RuAl(110) on CaF2(110) (fluorite structure) / r²SCAN+rVV10 / spacing 2.10 Å
Pb(111) on Nb2O5(110) (B-type pentoxide structure) / r²SCAN+rVV10 / spacing 2.24 Å
In(101) bonded to andalusite-type Al2SiO5(001) / r²SCAN+rVV10 / spacing 1.94 Å
CoAl(110) bonded to rhombohedral perovskite-type LaAlO3(11−20) / r²SCAN+rVV10 / spacing 2.27 Å
Au(001) bonded to fluorite-type CdF2(111) / r²SCAN+rVV10 / spacing 2.40 Å
Rh(001) bonded to wolframite-type ZnWO4(010) / r²SCAN+rVV10 / spacing 2.00 Å
Re(0001) bonded to scheelite-type SrMoO4(112) / r²SCAN+rVV10 / spacing 1.28 Å
Al(111) on ScN(001) (rock salt structure) / r²SCAN+rVV10 / spacing 2.44 Å
Ta(110) on TiO2(110) (rutile structure) / r²SCAN+rVV10 / spacing 1.32 Å
Au(111) bonded to orthorhombic perovskite-type LaInO3(100) / r²SCAN+rVV10 / spacing 2.15 Å
Ru(0001) bonded to TiO2(101) (anatase type) / r²SCAN+rVV10 / spacing 1.75 Å
TiN(001) on KBr(110) (rock salt structure) / r²SCAN+rVV10 / spacing 2.96 Å
In(101) bonded to rhombohedral perovskite-type LaAlO3(11−20) / r²SCAN+rVV10 / spacing 2.29 Å
V(110) on MgF2(100) (rutile structure) / r²SCAN+rVV10 / spacing 1.87 Å
Os(0001) on MgF2(110) (rutile structure) / r²SCAN+rVV10 / spacing 2.20 Å
Ni(001) bonded to Ta-terminated ε-Fe2N-type Ta2N(10−11) / r²SCAN+rVV10 / spacing 1.48 Å